Simulation summary

DFT-r2SCAN gives C6Cs2Nb6Sn4Zr3 (No. 148) a formation energy of -0.56 eV/atom.